adsorbate-free InP(110), etch step *PH2 + *PH → *P + PH3(g) (PH3 forming from PH2 and a neighbouring PH; once the site has reacted with 3 HBr), 1.47 nm² slab cell; ωB97M-V//r2SCAN+rVV10 (remark: not checked against measurements; a better way to the gas may need less; other bonds change too; the reference surface relaxed to a lower form); desorption energy of the gaseous product: 1.13 eV
Ta(110) whose terrace holds 0.8 Cl atoms per nm², etch step *TaCl + *Cl → TaCl2(g) (the Ta is an adatom, and takes Cl from the terrace), 1.23 nm² slab cell; RPBE//r2SCAN+rVV10 (remark: not checked against measurements; the open-shell product is less sure; the product is barely a minimum); desorption energy of the gaseous product: 4.09 eV